Calculated properties

formula & case & functional & remark & total EI cross section (100 eV) [Å²] & total EI cross section (200 eV) [Å²] & total EI cross section (500 eV) [Å²] & total EI cross section (1000 eV) [Å²] \\
\hline
gaseous TiCl4(OMe2) & name: tetrachloro(dimethyl ether)titanium & binary-encounter-Bethe (BEB) theory on G0W0 levels//ωB97X-D3(BJ) & not checked against measurements & 24.2 & 19.1 & 11.1 & 6.73 \\
gaseous BHBr2 & name: dibromoborane & binary-encounter-Bethe (BEB) theory on G0W0 levels//ωB97X-D3(BJ) & not checked against measurements & 9.83 & 7.35 & 4.11 & 2.44 \\
gaseous WOCl4(NHMe2) & name: tetrachloro(dimethylamine)oxotungsten & binary-encounter-Bethe (BEB) theory on G0W0 levels//ωB97X-D3(BJ) & not checked against measurements & 27.4 & 21.6 & 12.6 & 7.64 \\
gaseous CHFCl2 & name: dichlorofluoromethane & binary-encounter-Bethe (BEB) theory on G0W0 levels//ωB97X-D3(BJ) & not checked against measurements & 9.43 & 7.68 & 4.59 & 2.80 \\
gaseous c-C5HF7 & name: 1,3,3,4,4,5,5-heptafluorocyclopentene & binary-encounter-Bethe (BEB) theory on G0W0 levels//ωB97X-D3(BJ) & not checked against measurements & 15.7 & 14.4 & 9.48 & 6.03 \\
gaseous TiCl(OMe)3 & name: chlorotrimethoxotitanium & binary-encounter-Bethe (BEB) theory on G0W0 levels//ωB97X-D3(BJ) & not checked against measurements & 21.2 & 17.3 & 10.4 & 6.38 \\
gaseous Si(O)H(OH) & name: hydrido(hydroxo)oxosilicon & binary-encounter-Bethe (BEB) theory on G0W0 levels//ωB97X-D3(BJ) & not checked against measurements & 6.72 & 5.58 & 3.39 & 2.08 \\
gaseous NbOBr3 & name: tribromooxoniobium & binary-encounter-Bethe (BEB) theory on G0W0 levels//ωB97X-D3(BJ) & not checked against measurements & 17.0 & 13.2 & 7.58 & 4.56 \\
gaseous ZrHCl3 & name: trichlorohydridozirconium & binary-encounter-Bethe (BEB) theory on G0W0 levels//ωB97X-D3(BJ) & not checked against measurements & 14.0 & 10.8 & 6.23 & 3.74 \\
gaseous La(NCO)3 & name: tris(isocyanato)lanthanum & binary-encounter-Bethe (BEB) theory on G0W0 levels//ωB97X-D3(BJ) & not checked against measurements & 19.0 & 15.9 & 9.76 & 6.02 \\
gaseous N2H4 & name: hydrazine & binary-encounter-Bethe (BEB) theory on G0W0 levels//ωB97X-D3(BJ) & not checked against measurements & 5.61 & 4.56 & 2.72 & 1.66 \\
gaseous Sb(NCO)3 & name: tris(isocyanato)antimony & binary-encounter-Bethe (BEB) theory on G0W0 levels//ωB97X-D3(BJ) & not checked against measurements & 17.1 & 14.3 & 8.76 & 5.40 \\
gaseous TiCl3(OtBu) & name: (tert-butoxo)trichlorotitanium & binary-encounter-Bethe (BEB) theory on G0W0 levels//ωB97X-D3(BJ) & not checked against measurements & 25.5 & 20.3 & 11.9 & 7.19 \\
gaseous NiOBr & name: bromooxonickel & binary-encounter-Bethe (BEB) theory on G0W0 levels//ωB97X-D3(BJ) & not checked against measurements & 8.73 & 7.44 & 4.79 & 3.05 \\
gaseous Cl2 & name: chlorine & binary-encounter-Bethe (BEB) theory on G0W0 levels//ωB97X-D3(BJ) & not checked against measurements & 6.45 & 4.97 & 2.84 & 1.70 \\